Calculated properties

InPd7Sb2As2 (C2/m, #12), (100) surface plane, 8.1 Å film by DFT-PBEsol -> density of states within about 0.2 eV of the Fermi level 0.393 states/eV per atom
AuMoV2 (P4/mmm, #123) by WC -> density of states within about 0.4 eV of the Fermi level 1.086 states/eV per atom
MnNa2SiO4 (Pc, #7), Li_Na (site 1 of 2), 1 in 8 by DFT-r2SCAN -> net spin moment of the cell 20 μB, largest spin moment on one atom 4.188 μB
Cr4Mo (I4/m, #87), V_Mo⁰, 25-atom cell by DFT-HSE06 (remark: doubtful: the average over energy may be far from the value at the Fermi level itself, and can even change the other way) -> density of states within about 0.4 eV of the Fermi level 0.527 states/eV per atom
Al3PtTi2 (Cmmm, #65) by PBEsol+DMFT -> calculated band gap 0.00 eV
BaCa3W2O6F8 (P1) by DFT-PBEsol -> density 5.109 g/cm³, mean distance to the nearest neighbour 2.055 Å, lattice constant a 6.856 Å, lattice constant b 7.113 Å, lattice constant c 7.116 Å, mean distance from Ba to its 10 nearest neighbours 2.844 Å
In4Se3S (R3m, #160), Sn_In (site 1 of 4), 1 in 16 by HSE06+D3(BJ) (remark: doubtful) -> calculated widest gap near the Fermi level 0.686 eV, net spin moment of the cell 0.250 μB, largest spin moment on one atom 0.036 μB
In3Pd2Ca2 (C2/m, #12) by PET-OMat-S (machine-learned potential) -> lowest optical phonon at the zone centre (negative if imaginary) 63.29 cm⁻¹
Rh2Y5O12 (C2/m, #12) by DFT-r2SCAN -> net magnetic moment 0.16 μB per atom
Ta4CN3 (P-6m2) by DFT-PBEsol -> density of states within about 0.2 eV of the Fermi level 0.344 states/eV per atom, shear modulus (Hill average) 234.4 GPa, Young's modulus (Hill average) 573.6 GPa, elastic constant C11 640.0 GPa, elastic constant C12 208.9 GPa, elastic constant C13 143.3 GPa
Y3Bi2S (P-3m1), (10-10) surface, 14.6 Å film by DFT-r2SCAN -> work function 3.35 eV
Ga8ZnRu3Sc3 (R3m, #160), close pair by DFT-PBEsol -> density of states within about 0.4 eV of the Fermi level 0.392 states/eV per atom
Cd3MgSe3Te (P3m1, #156) by MACE-MPA-0 (machine-learned potential) -> shear modulus (Hill average) 13.18 GPa, Young's modulus (Hill average) 35.46 GPa, elastic constant C11 58.09 GPa, elastic constant C12 32.29 GPa, elastic constant C13 25.69 GPa, elastic constant C33 60.92 GPa
TaHf2Se3Te3 (P3m1, #156), Se_Te⁰ (site 3 of 3), 36-atom cell by r2SCAN+D3(BJ) -> mean outward shift of the defect site's first shell of neighbours -0.048 Å, largest shift of a host atom 0.049 Å
Ag3SeF2 (Immm, #71) by DFT (LDA) -> formation energy -0.71 eV per atom
Al2AuBaGe (I4mm, #107), V_Ge⁰, 25-atom cell by MVS -> density of states within about 0.4 eV of the Fermi level 0.356 states/eV per atom